DFT results

Calculations on rhombohedral ordered Rb0.5Li0.5NbO3 [No. 146] with DFT-PBE yield a directionally averaged hole effective mass (harmonic mean) of 3.114 mₑ.

With DFT-PBEsol, we obtain for trigonal MgNi2O3 [No. 164] (-1% biaxial strain in the (0001) plane) (remark: doubtful: the gap is so narrow that the bands may be inverted) a directionally averaged hole effective mass (harmonic mean) of 1.392 mₑ.

With r2SCAN+rVV10, we obtain for monoclinic ordered BiSbSe1.5S0.5Te [No. 8] a directionally averaged hole effective mass (harmonic mean) of 0.164 mₑ.

With DFT (r2SCAN), we obtain for anatase titanium dioxide (-1.5% biaxial strain in the (100) plane) a directionally averaged hole effective mass (harmonic mean) of 1.439 mₑ, a strain energy E_s of 5.265 meV/atom and an average in-plane stress (σ_xx + σ_yy)/2 (tensile > 0) of -5.127 GPa. Experimentally, unstrained TiO2 (anatase, I41/amd) has a hole mass of 0.8 m_e.

With DFT-PBEsol, we obtain for Al3GaP4 [P-43m] a directionally averaged hole effective mass (harmonic mean) of 0.308 mₑ.

Calculations on BaLa2ZrO6 [P21/c] (-3% uniaxial strain along [010]) with DFT-PBEsol (remark: doubtful) yield a directionally averaged hole effective mass (harmonic mean) of 3.008 mₑ.

Calculations on orthorhombic AlBN2 [No. 38] with rev-vdW-DF2 (remark: doubtful) yield a directionally averaged hole effective mass (harmonic mean) of 1.070 mₑ.

Calculations on hexagonal ordered Sr0.5Ca0.5O [No. 187] (+2% uniaxial strain along [1-100], other dimensions held) with DFT-PBE yield a directionally averaged hole effective mass (harmonic mean) of 0.816 mₑ.